First-principles data

## La2PbI2 in R-3m
rVV10 results
remark: doubtful: the gap is so narrow that the bands may be inverted
conduction-band effective mass: 0.31 m_0

## SrSbO2Cl in P21/m, no. 11
SCAN+rVV10 results
conduction-band effective mass: 0.95 m_0